DFT results

| Compound | Symmetry | System | Theory | Remark | Result |
|---|---|---|---|---|---|
| AlNdSi2 | P-3m1 | - | HISS | - | DOS within ~0.2 eV of EF 0.253 states/eV per atom; DOS spin polarization near EF -0.47 %; largest atomic spin magnetic moment 3.036 μB |
| In5Cu2Ag | Cm | (001) biaxial strain, ε = -2.4% | HSE12 | - | calculated Eg 0.0 eV |
| TlTmTe2 | R-3m | - | optB86b-vdW+U+SOC | not the ground state; doubtful: the run may have ended in a false, metastable or unconverged electronic or spin state | DOS within ~0.2 eV of EF 0.760 states/eV per atom; largest atomic spin magnetic moment 1.718 μB; largest orbital moment magnitude on any atom 2.560 μB |
| Sn8Si7C | R3m | under 4 GPa | GFN1-xTB (tight binding) | - | V/N 24 Å3/atom |